r2SCAN meta-GGA gives LiMoO2 (space group P-1) (temperature: 300) a largest eigenvalue of κ_lat (r2SCAN, phonon BTE, T = 300 K) of 7.08 W/m-K, an average LTC at 300 K excluding isotope scattering, from r2SCAN Boltzmann transport calculations of 5.46 W/m-K, a Γ_4ph/Γ_total of heat-carrying phonons at 300 K (r2SCAN, BTE) of 24.0 %, a phonon mean-free-path at a normalised accumulated thermal conductivity of 0.5 at 300 K (Peierls–Boltzmann equation, r²SCAN) of 24.0 nm, a r2SCAN-BTE κl ∥ a at 300 K of 7.05 W/m-K and a lattice thermal conductivity along the b axis at 300 K (BTE, r2SCAN) of 6.11 W/m-K.

linear response in r2SCAN predicts that LiTa4C4 (space group I4/m) has an electron-phonon coupling constant λ (r2SCAN) of 0.44.

DFT (PBEsol) predicts that La4Ir6O19 (space group I23) has a formation energy per atom of -1.78 eV per atom.

r2SCAN meta-GGA predicts that CaGeSeO6 (space group P-6c2) (temperature: 300) has a largest eigenvalue of κ_lat (r2SCAN, phonon BTE, T = 300 K) of 18.87 W/m-K, an average LTC at 300 K excluding isotope scattering, from r2SCAN Boltzmann transport calculations of 15.46 W/m-K, a Γ_4ph/Γ_total of heat-carrying phonons at 300 K (r2SCAN, BTE) of 4.5 %, a phonon mean-free-path at a normalised accumulated thermal conductivity of 0.5 at 300 K (Peierls–Boltzmann equation, r²SCAN) of 50.7 nm, a r2SCAN-BTE κl ∥ a at 300 K of 18.87 W/m-K and a lattice thermal conductivity along the b axis at 300 K (BTE, r2SCAN) of 18.87 W/m-K.